optB88-vdW run on Hf3Ru2Pd in P4/mmm, #123 (remark: doubtful: it includes the strain energy of another functional's geometry) finished: formation energy = -0.75 eV per atom
r2SCAN run on BaPdLiIn in R3m, #160 finished: formation energy = -0.50 eV per atom
HSE06+D3(BJ) run on Au2BrI in P42cm, #101 (remark: doubtful: it relaxed to a cell whose proportions differ from the given one's by over 8%) finished: calculated smallest direct gap = 2.623 eV, hole mass (harmonic mean over directions) = 0.502 m_e, shear modulus (Hill average) = 6.50 GPa, Young's modulus (Hill average) = 17.53 GPa, elastic constant C11 = 24.85 GPa, elastic constant C12 = 14.48 GPa
LDA run on GeSc2Te4 in R-3m, +1% biaxial strain in the (0001) plane finished: calculated smallest direct gap = 1.000 eV
LDA run on HgP2 in P63/mmc (remark: doubtful: it relaxed to a cell whose proportions differ from the given one's by over 8%) finished: lowest optical phonon at the zone centre (negative if imaginary) = 17.46 cm⁻¹
r2SCAN+D3(BJ) run on InGeS3 in C2/m, #12, biaxially strained by -1% in the (001) plane finished: longest distance from S to its first shell of neighbours = 2.258 Å, strain normal to the (001) plane = 1.309 %
HSE06 run on Li2Ga2Se3S in C2, #5 finished: mean distance from S to its 4 nearest neighbours = 2.368 Å, mean distance from Se to its 4 nearest neighbours = 2.480 Å
r2SCAN run on Ca3Sn in Pm-3m, #221 finished: lowest optical phonon at the zone centre (negative if imaginary) = 96.20 cm⁻¹
r2SCAN run on NbCuZn in P-6m2, #187, lattice fixed to that of NbIrZn finished: resistivity times mean free path, ρλ (along c) = 5.790 10⁻¹⁶ Ω m²
PBEsol run on Al4PAsSb2 in P-4m2 finished: transverse speed of sound in a polycrystal = 3.027 km/s, elastic Debye temperature = 342.4 K
SCAN run on Pd2In3 in P-3m1, #164, -2.4% biaxial strain in (0001), no Poisson relaxation (remark: doubtful: the k-mesh, or the interpolation on it, may be too coarse) finished: energy relative to the unstrained cell = 23.35 meV/atom, mean in-plane stress, positive in tension = -7.570 GPa
r2SCAN+rVV10 run on TaN in P63/mmc, #194 finished: density of states within about 0.4 eV of the Fermi level = 0.164 states/eV per atom